## MnNaO9Pr2Ti2 in P1
r²SCAN+U results
remark: 4f moments left out
maximum on-site magnetic moment: 3.31 Bohr magnetons
Js: 0.00 T
min(E_non-FM) − EFM: -4 meV per magnetic atom

## copper(II) gallate (CuGa2O4) in I41/amd
r²SCAN+U results
ρ_calc: 6.20 g/cc
energy relative to competing phases: 51 meV per atom
measured: CuGa2O4 (spinel, Fd-3m): density 6.17 g/cm³ (X-ray density)

## olivine-type LiO4ScSi
DD-r²SCANH results
difference between the lowest direct and fundamental band gaps (E_dir − Eg) in DD-r2SCANH: 0.00 eV

## B4HfMg(0001) surface in P6/mmm
RPBE results
DFT-RPBE adsorption energy E_ads of N: 0.88 eV

## Sr2Mg7 in R-3m, (11-20) surface
r2SCAN results
E_surf: 0.7 J/m2

## B2Co2Zr(001) surface in I4/mmm
RPBE results
DFT-RPBE adsorption energy E_ads of H: -0.37 eV
DFT-RPBE adsorption energy E_ads of N: -1.98 eV
RPBE adsorption energy difference E_ads(H) − E_ads(N): 1.61 eV

## MoSi2Zr2 in P4/mbm
r2SCAN results
volume per atom: 17 A^3/atom

## Sb2ScZr3 in I4mm
RPA on RPBE's orbitals, for r²SCAN's lowest face results
RPA surface energy: 1.22 J/m2

## Sr4ZrN4 in P-1
evGW0 from r²SCAN results
Eg^dir (evGW₀): 2.04 eV

## Er2Os(201) surface in Pnma
r2SCAN results
E_vac − EF: 3.1 eV

## Cu8Sn in I4/mmm
PBEsol results
G: 45 GPa
E-modulus: 122 GPa

## N2WY in P63/mmc
r2SCAN results
bulk modulus: 255 GPa

## Ba3Li4Si8 in C2/m
r²SCAN+rVV10 results
elongation of the Wulff shape: 1.02
Wulff shape flatness: 1.254
percentage of total facet area from the dominant form in the equilibrium morphology: 32 %
weighted surface energy γ̄ (Wulff shape): 0.77 J/m2
energy of formation of a 5 nm nanocrystal: -0.262 eV atom⁻¹
sphericity of the Wulff shape: 0.91

## Hf3Se4 in P63/m
r2SCAN results
bulk modulus: 68 GPa

## Os3Re in P63/mmc
r2SCAN results
E_form: -0.1 eV atom⁻¹

## BaCu3O12Sn4 in Im-3
r²SCAN+U results
bulk modulus: 194 GPa

## GaMnNi2(100) surface in I4/mmm
r2SCAN results
E_vac − EF: 4.5 eV

## aluminium molybdate (Al2Mo3O12) in Pbcn
r²SCAN+U results
ρ_calc: 3.42 g/cc
energy relative to competing phases: -25 meV per atom

## LiMgAs in F-43m
r²SCAN+rVV10 results
bulk modulus: 52 GPa

## ordered CdTe0.5Se0.5(110) surface in P-4m2
r2SCAN results
remark: on (110), C next to Cd, H to Se
r2SCAN final-state (FS) energy of CH4 split into neighbouring adsorbates: 1.32 eV

## Li2PRbSe4 in I-42m
r2SCAN results
ε∞ (r2SCAN): 4.49

## La4RhTe3 in P2/c
r²SCAN+rVV10 results
elongation of the Wulff shape: 1.09
Wulff shape flatness: 1.01
percentage of total facet area from the dominant form in the equilibrium morphology: 40 %
weighted surface energy γ̄ (Wulff shape): 0.687 J/m2
energy of formation of a 5 nm nanocrystal: -1.355 eV atom⁻¹
sphericity of the Wulff shape: 0.88

## BaCaSi in Pnma
TASK results
computed smallest vertical gap minus fundamental gap at the TASK level: 0.00 eV

## SrLaMgTaO6 in P21
r2SCAN results
bulk modulus: 149 GPa